Task: estimate the DFT-HSE06 result for H_O (one H on an O site) in amorphous In-Ga-Sn oxide with In:Ga:Sn = 1:1:1 (mean over sites) (remark: a learned potential made the glass; not checked against measurements; the RPA puts such levels lower in energy; some of its traps are shallow in r2SCAN, and may ionise in a larger cell; at some sites another trap is over 1 eV lower).
Answer: (+1/-1) CTL below the CBM -0.74 eV and CTL (+1/-1) depth from the CBM, including any downhill hop at each charge -0.88 eV

Task: estimate the LC-ωPBE-D3(BJ)/SMD//B3LYP-D4 result for aqueous Sc-O scission with H3PO4 as the etching species (ScCl2(H2O)-OSc(OH)2(H2O) cluster for Sc2O3) (3 further explicit waters, etchant at 1 mol/L, a path on which the metal first binds the new group) (remark: this method missed its lab check; the change with temperature is unreliable; the metal has fewer neighbors than in many solids, so may react far more easily than its film; the metal may hold too few waters; ωB97M-V's barriers on metals are below measured ones; forms with a further bridge, which can be much lower, were left out).
Answer: log10 of the per-bond transition state theory rate in s⁻¹ at 80 °C in 1 M etchant 6.1 and log10 of the per-bond transition state theory rate in s⁻¹ at 160 °C in 1 M etchant 7.1

Task: estimate the DFT-r2SCAN result for a complex of a hydrogen interstitial and substitutional aluminum on the germanium site in tetragonal GeO2 (charge 0, C1 symmetry, atom: the defect's H, with 1 O as neighbours).
Answer: d(H···O) to the closest acceptor that O–H points towards 1.97 angstrom, donor–acceptor distance d(O···O) for the closest acceptor faced by O–H 2.94 angstrom and donor–hydrogen–acceptor angle for O–H and the nearest acceptor it faces (O) 170 deg

Task: estimate the DFT-PBEsol result for the band of the bend of OH bonded to Si (mixed with the Si-O stretch of OH bonded to Si; motion of the slab's own bonds; the 3rd highest in wavenumber of 3 such; 2 modes per cell) at the reacting site before the step O-H* + SiMe3(NC4H8) → O-SiMe2(NC4H8)* + CH4 on amorphous SiO2 surface model (OH coverage = 4.1 nm⁻²) (1.5 nm² cell) (remark: not checked against measurements; one small patch, and a learned potential made the glass; rough, from few k-points).
Answer: in-plane IR intensity per cell (x + y) 960 km/mol

Task: estimate the optB88-vdW//rev-vdW-DF2 result for SiH4* + F* → SiH3* + HF* on Mo3Si(110) (Si termination, precovered with 17.7 F per nm²) (1.35 nm² cell) (remark: the same calculation in rev-vdW-DF2 missed its lab check on clean surfaces' barriers; the surface itself rearranges; the layer rearranges into a higher form than its reference, and a lower one may exist; only an estimate, as no saddle converged).
Answer: reverse reaction barrier with respect to separately adsorbed products 1.25 eV

Task: estimate the DFT-HSE06 result for a vacant zirconium site in zircon (ZrSiO4) (charge -1, spin 1/2, about C1 symmetry, nucleus: O with 1 Si at 1.63 Å and 2 Zr at 2.13 to 2.34 Å, 2.76 Å from the atom with the most spin) (remark: this charge is never the stable one; the state is in doubt).
Answer: ¹⁷O hyperfine coupling (A_xx + A_yy + A_zz)/3 -6.29 MHz, ¹⁷O dipolar hyperfine coupling T (A∥ = a_iso + 2T) -5.54 MHz, net unpaired spin inside the atomic Voronoi polyhedron 0.029 electrons, net s-electron spin within the atom's projector augmented-wave sphere 0.001 electrons and atomic p spin population ρ_p (PAW sphere) 0.026 electrons

Task: estimate the r2SCAN+rVV10 result for a bilayer of HfSSe (S-Hf-Se from the bottom) on HfSSe (Se-Hf-S from the bottom) midway between AcB CaB and AcB AbC stacking (sites lettered from the bottom, anions in capitals) (remark: not checked against measurements).
Answer: energy relative to AcB CaB stacking 12.30 meV per unit cell and interlayer distance between facing atomic planes 3.172 angstrom

Q: What does transition-state theory on PBEsol give for a single Ta adatom at a B step (with a triangular microfacet) of Pd(111) (remark: the same calculation in r2SCAN+rVV10 missed its lab check on barriers; the adatom is metastable, as it's lower once it enters or rearranges the surface; the program warned about an electronic state; the prefactor is assumed, and may be tenfold off)?
A: The hop frequency per pathway along the bottom of the step at 25 °C is 3e+06 s⁻¹, the hop frequency per pathway along the bottom of the step at 100 °C is 6.9e+07 s⁻¹, the hop frequency per pathway along the bottom of the step at 250 °C is 2.7e+09 s⁻¹ and the hop frequency per pathway along the bottom of the step at 400 °C is 2.2e+10 s⁻¹.

Task: estimate the r2SCAN+rVV10 on rescaled rev-vdW-DF2 geometries result for Cu(110) with one top-layer Cu atom replaced by Nb (remark: the same calculation in rev-vdW-DF2 missed its lab check on pure metals).
Answer: formation energy of substitutional Nb on the Cu site (referenced to the elemental solids) 1.88 eV and E_seg (vs. equivalent site 3.7 Å deep, negative when this site is preferred) 0.57 eV

Q: What does rev-vdW-DF2 give for the bond scission of adsorbed CHNH that gives CH* and NH* on the Al-terminated (10-11) surface of Ni2Al3 (remark: not checked against measurements)?
A: The ΔE_rxn (species adsorbed separately) is -1.30 eV.

Q: What does r2SCAN-D4/SMD//B3LYP-D4 give for oxidation in aqueous solution of the Si-Si bond in SiF2-Si on an edge of a ten-silicon-atom cage capped with H, mimicking a (100) face, by CH3C(O)OOH together with HF (3 further explicit waters, etchant at 1 mol/L, its parts already together, multistep oxidation) (remark: this method missed its lab check; the change with temperature is unreliable)?
A: The log10 of the per-bond transition state theory rate in s⁻¹ at 80 °C with 1 M preformed etchant complex is 5.8.

Q: What does HSE06 on r2SCAN geometries give for interstitial Be at the core of the 90° Shockley partial dislocation with Ga core atoms in GaAs (gallium arsenide) (F-43m, no. 216) (Burgers vector 1/6⟨112⟩, line along ⟨110⟩, glide plane (111), core structure: glide set, with the double-period reconstruction, one defect per 16.0 Å of line) (remark: not checked against measurements)?
A: The thermodynamically stable defect charge state at the core, midgap Fermi level is 2 e, the most stable charge state in the bulk with the Fermi level at mid-gap is 2 e and the (+2/0) transition level above the bulk valence band maximum for the defect in bulk material is 0.76 eV.

Q: What does HISS give for interstitial H near the interface of SiO2 on the polar faces of 4H-SiC (model 3) (2.4 Å into the amorphous SiO2 from interface 2, the C face, (000-1), of 4H-SiC against SiO2, bonded to 1 O at charge +1, bonded to 1 O at charge -1, Fermi level at the VBM of 4H-SiC, against H2 molecules) (remark: one site in one model; includes a wider rearrangement of the stack; its rebonding leaves an atom further out short of a bond; involves a charge that breaks a bond of the interface's own; the H stays a proton, with its electrons on the stack's own atoms; not checked against measurements)?
A: The ΔE_f, charge state 0 is 0.09 eV and the ΔE_f, charge state -1 is 2.46 eV.

Q: What does r2SCAN on HSE06 geometries give for Au on C's site in C (Fd-3m) (charge +2, spin 1/2, about C3v symmetry, nucleus: C with 4 C at 1.52 to 1.54 Å, 5.46 Å from the atom with the most spin, mean of 3 alike)?
A: The net unpaired spin inside the atomic Voronoi polyhedron is 0.010 electrons.

Q: What does r2SCAN+rVV10 give for the etch step (*Ge)GeF3 + HF(g) + HF(g) → *GeH + GeF4(g) + HF(g) (HF breaking the last Ge-Ge back bond, with a second HF as the proton's relay; once the site has reacted with 2 HF) on Ge(111) with a monolayer of H (one on each outermost Ge atom) (1.25 nm² cell) (remark: its k-points omit Γ, so the gap may be too wide; may include the relief of strain in an etched pit; other bonds change too; the product probably lies well above its usual form)?
A: The highest occupied energy level of the slab relative to vacuum after the reaction step and removal of any gaseous product is -4.65 eV and the E_LUMO of the reacted slab (E_vac = 0, any gas product removed) is -3.21 eV.

Q: What does optB88-vdW//rev-vdW-DF2 give for CH3CH2C adsorbed on the Ir(100) surface (remark: the same calculation in rev-vdW-DF2 missed its lab check)?
A: The formation energy relative to CH4(g) and H2(g) is 1.20 eV.

Q: What does DD-PBE0 on HSE06 geometries give for N on O's site next to W on Hf's site in HfZrO4 (Pc) (polar orthorhombic phase, Hf and Zr in alternate (001) planes, charge 0, spin 1/2, on the O site with 2 Hf and 1 Zr at a mean 2.11 Å, about C1 symmetry, nucleus: Zr with 7 O at 2.04 to 2.28 Å, 3.4 Å from the atom with the most spin) (remark: not checked against measurements)?
A: The ⁹¹Zr quadrupole coupling constant C_Q is -21.8 MHz.

Q: What does rev-vdW-DF2 give for the band of the wag of NH2 bonded to Ge (mixed with the Ge-N stretch of NH2 bonded to Ge; one mode per cell) at the reacting site after the step NH3(g) → NH2* + H* (at neighbouring atoms of two dimers in one row (bare Ge and bare Ge)) on pristine Si(001)(2×1) (2.4 nm² cell) (remark: not checked against measurements; the product may have lower forms)?
A: The IR intensity per cell from the dynamic dipole normal to the surface is 4.8 km/mol.

Q: What does rev-vdW-DF2 give for the elementary step CH2C(C)CH2* → CH2C(C)CH* + H* on D0₂₃-type ZrAl3(110) with Al termination (remark: not checked against measurements)?
A: The ΔE_rxn (species adsorbed separately) is 0.10 eV.

Task: estimate the DFT-r2SCAN result for vacancy-mediated copper diffusion in OsAl intermetallic (Pm-3m, no. 221) (on Al's site, paired with a vacancy of Al) (remark: not checked against measurements; in the lowest pair an atom of Os has filled the Al vacancy and left its own site empty).
Answer: solute–vacancy binding energy (positive = attractive) 0.20 eV

Task: estimate the DFT-HSE06 result for substitutional chromium on the titanium site in anatase TiO2 (charge 0, spin 1, about C2v symmetry, nucleus: Ti with 6 O at 1.94 to 1.98 Å, 3.75 Å from the atom with the most spin, mean of 2 alike) (remark: not checked against measurements).
Answer: ⁴⁷Ti quadrupolar coupling constant 8.97 MHz and η 0.06

Q: What does r2SCAN+rVV10 give for one Ca atom on free-standing monolayer 1T-HfS2 with one S vacancy in the upper face (where it lands from above)?
A: The net Bader charge of Ca is 1.43 e, the shortest Ca–S interatomic distance is 2.69 angstrom and the shortest Ca–Hf interatomic distance is 3.44 angstrom.

Task: estimate the binary-encounter-Bethe (BEB) theory on G0W0 levels//ωB97X-D3(BJ) result for gaseous BH2(OEt) (name: ethoxyborane) (remark: not checked against measurements).
Answer: total ionisation cross section σ_ion for 100 eV electrons 9.64 Å², total ionisation cross section σ_ion for 200 eV electrons 7.77 Å², total ionisation cross section σ_ion for 500 eV electrons 4.61 Å² and total ionisation cross section σ_ion for 1000 eV electrons 2.81 Å²

Task: estimate the optB88-vdW//rev-vdW-DF2 result for CH3Cl adsorbed on Mo/Si-terminated tetragonal MoSi2(110) (remark: the same calculation in rev-vdW-DF2 missed its lab check on binding energies).
Answer: harmonic Gibbs free energy of adsorption at 10 Pa and 200 °C 0.35 eV, harmonic Gibbs free energy of adsorption at 10 Pa and 300 °C 0.57 eV and harmonic Gibbs free energy of adsorption at 10 Pa and 400 °C 0.78 eV